DFT results

Calculations on substitutional chlorine on the carbon site complexed with the nitrogen interstitial in 4H-SiC (space group P6_3mc) (4H polytype, charge -1, spin 1/2, on the hexagonal site of C, about Cs symmetry, nucleus: C with 4 Si at 1.88 to 1.89 Å, 3.54 Å from the atom with the most spin, mean of 2 alike) with r2SCAN on HSE06 geometries (remark: in a test radical the isotropic part was over 25% off the all-electron value) yield an isotropic ¹³C hyperfine coupling a of 23.5 MHz and an axial ¹³C hyperfine coupling b (A∥ = a + 2b) of 0.23 MHz.
With DD-PBE0 on HSE06 geometries, we obtain for sodium at a substitutional site in C (space group Fd-3m) (charge -2, spin 1/2, about C3v symmetry, nucleus: C with 4 C at 1.54 to 1.56 Å, 3.83 Å from the atom with the most spin, mean of 3 alike) an isotropic ¹³C hyperfine coupling a of 7.11 MHz, an axial ¹³C hyperfine coupling b (A∥ = a + 2b) of 0.56 MHz and a net spin on the atom (in its Voronoi cell) of 0.003 electrons.